| Crystal | Space group | Case | Theory | Remark | Result |
|---|---|---|---|---|---|
| free-standing (-111) slab of monoclinic (P21/c) HfO2 with 6 cation layers | - | unpassivated, 44 Å² cell containing 2 Dy_Hf and 1 oxygen vacancy, dopants in the second cation layer from the surface | r2SCAN+rVV10 | not checked against measurements | effective coordination number averaged over Dy sites 6.95; average bond length around dysprosium 2.298 Å; average Bader charge of Dy 2.12 e; distance between the two closest Dy atoms 3.69 Å; minimum Dy–oxygen vacancy separation 3.44 Å; bond-vector change averaged over bonds far from the dopants 0.06 Å |
| nickel monoaluminide (NiAl) | Pm-3m, no. 221 | isolated 0.61 nm thick (110) slab, thickness: 3 atomic layers, adsorbate: O (ordered, top side only), coverage: 8.6 atoms/nm² | r²SCAN | - | Fermi-level DOS normalized per conductor atom 0.443 states/(eV atom) |
| amorphous In-Ga-Zn oxide (In:Ga:Zn = 1:3:2) | - | Zn atom (bonded to 4 O; 3.38 Å from the defect) at interstitial H (charge -1; as a hydroxyl; nearest metals Ga at 2.4 Å, Zn at 2.6 Å, In at 2.9 Å, Zn at 3.0 Å and Zn at 3.0 Å) | r²SCAN | not checked against measurements; a learned potential made the glass; metals trap two of the electrons, and in HSE06 such forms are almost never as stable as charge +1; includes a lasting rearrangement of the glass; without the cell's charged background, about 0.2 eV higher per unit of positive charge; with the core hole its sign may differ | Zn 1s BE shift (initial state only) vs. mean Zn BE of the defect-free film -0.07 eV; Zn 1s binding energy shift in the initial-state approximation, relative to the same atom without the defect -0.13 eV |
| thin melt-quenched SiO2 film on fcc Ir(111) | - | layer areal density 38 atoms/nm², average of 2 samples, 102 Å² in-plane cell | r²SCAN | not checked against measurements; a learned potential made the layer | fraction of reflected electrons with conserved in-plane wavevector 0.45; electron band-switching probability on reflection 0.48 |
| O interstitial in amorphous In-Ga-O (In:Ga = 1:5) | - | peroxide configuration when the defect charge is 0, one O coordinated to Ga at 1.91 and 2.04 Å, the other to Ga at 2.08 and 2.21 Å, Fermi energy at the conduction band edge, relative to ½O2 | DD-PBE0 | a learned potential made the glass; not checked against measurements, and a related check on crystals missed; a single hole may be bound too weakly; one site in one model; includes a lasting rearrangement of the glass | ΔE_f (charge -1) -0.69 eV |
| splitting of CCHCHCCCO* into co-products CCHCHCC* and CO* on the (111) face of molybdenum | - | - | harmonic transition-state theory on RPBE//rev-vdW-DF2 | the barrier may be too low, as DFT didn't follow the whole path | log10 k_f(200 °C) in s⁻¹ 7.1; log10 k_f(300 °C) in s⁻¹ 8.2; log10 k_f(400 °C) in s⁻¹ 9.0; log10 of the backward rate constant in site⁻¹ s⁻¹ at 300 °C and unit coverages 5.1 |
| gaseous AlH3 | - | name: aluminium trihydride | r2SCAN-D4//ωB97X-D3(BJ) | - | adiabatic ionization potential 10.17 eV |
| SiO2 on Si(111) | - | O atom (bonded to 2 Si at 1.61 to 1.64 Å with an angle of 151°; 4.1 Å from the defect's centre; 0.9 Å into the amorphous SiO2 from the interface) at a Si dangling bond (backed by three Si, a centre of the Pb family) (charge +1; 1.2 Å into the Si from the interface) in a stack | HSE | one small model of the interface | net charge on O from ground-state IAO population analysis -0.90 e |
| Si(100)-(2×1) surface with every surface dimer terminated by one H per atom | - | etch step (*Si)2(*SiH)SiF + HCl(g) → (*Si)2SiClF + *SiH2 (HCl breaking the Si-Si dimer bond), in-plane supercell area: 1.18 nm2 | HSE06-D3(BJ)//r2SCAN+rVV10 | not checked against measurements | ΔE_ads before reaction (negative if bound) -0.25 eV; reaction energy ΔE_r from the isolated reactants to the product -1.06 eV |
| amorphous GeS2 | - | reaction S-S + HF → S-F + H-S of one molecule with one S-S bond, at one 2.06 Å bond picked for a low transition state, with the attacked S bonded to 2 S, and the leaving S to 1 S and 1 Ge at an angle of 96° to the bond | r2SCAN+rVV10 | a learned potential made the glass; other bonds change too | change in zero-point energy from the isolated gas molecule and empty glass to the transition state 0.00 eV |
| rutile tin dioxide | - | Fe-for-Sn substitution (FeSn), charge state +1, 3 unpaired electrons, free-carrier scattering neglected, defect concentration 1 × 10²⁰ cm⁻³ | PBEsol (partly with r2SCAN force constants) + T-matrix and Boltzmann transport | the same calculation in r2SCAN missed its lab check on dopants that give free carriers; leaves out scattering by the defect's spin or reorientation; the change in the bonds probably reaches beyond the atoms calculated; sensitive to a small gap between the defect's levels | avg. phonon-defect scattering rate (ΔM only, f = 1.5 THz) 0.25 ns⁻¹; avg. phonon-defect scattering rate (ΔM only, f = 2 THz) 0.89 ns⁻¹; avg. phonon-defect scattering rate (ΔM only, f = 3 THz) 6.9 ns⁻¹; avg. phonon-defect scattering rate (ΔM only, f = 4 THz) 27 ns⁻¹; avg. phonon-defect scattering rate (ΔM only, f = 6 THz) 30 ns⁻¹; avg. phonon-defect scattering rate (ΔM only, f = 8 THz) 55 ns⁻¹ |
| hydrogen interstitial defect in amorphous In-Ga-Zn oxide of metal composition In:Ga:Zn = 2:1:3 | - | average of all samples | HISS | a learned potential made the glass; not checked against measurements; some of its traps are shallow in r2SCAN, and may ionise in a larger cell | E_C − ε(+1/-1) with each charge state at its lowest-energy site -0.45 eV |
| CHNH2* → NH2* + CH* reaction on silicon-terminated IrSi(011) (axes b < a < c) | - | - | optB88-vdW//rev-vdW-DF2 | the same calculation in rev-vdW-DF2 missed its lab check | transition-state energy relative to the adsorbed reactant 0.43 eV |
| SiBrCH3/C49-TiSi2(021) (Si-terminated, a < c < b) | - | - | RPBE//rev-vdW-DF2 | the same calculation in rev-vdW-DF2 missed its lab check; some starts fell apart, so it may be short-lived | formation energy ΔE_f with respect to gaseous CH4, SiH4, HBr and H2 -0.59 eV |
| SiO2 in non-crystalline form | - | reaction Si-O + HBr → Si-Br + H-O of one molecule with one Si-O bond, single 1.63 Å bond picked for low TS energy, attacked Si 4-fold coordinated by O, leaving O 2-fold coordinated by Si, bond angle at that O 122° | r2SCAN+rVV10 | this method missed its lab check on reaction energies; a learned potential made the glass | ΔG_r (T = 25 °C, p_i = 1 bar for every gas) 1.01 eV; ΔG_r (T = 400 °C, p_i = 1 bar for every gas) 1.54 eV; ΔG_r (T = 900 °C, p_i = 1 bar for every gas) 2.21 eV |
| the product complex of the gas-phase reaction Si(CH3)3(N(CH3)2) + B(OH)(OSiH3)2 → Si(CH3)3(OB(OSiH3)2) + HN(CH3)2 | - | singlet; second reactant: a molecular model of boron's hydroxyl; surface modeled: silica | PW6B95-D3(BJ)//ωB97X-D3(BJ) | not checked against measurements | ΔH(298 K) relative to separated reactants -113.7 kJ mol⁻¹ |